crystal	system	functional	remark	V‡ per cation site [Å³]	computed electronic band gap (at the transition state) [eV]
HfO2 (polar orthorhombic Pca2₁) doped with Gd on 6.25% of the cation sublattice and charge-balanced by vacancies on 1.56% of O sites	(111) film, in-plane biaxial strain +3%, a single quasi-random Hf30Gd2O63 configuration, best (lowest) unconstrained path found for reversing P in 32 f.u.	r2SCAN+rVV10	4f levels left out	34.48	4.04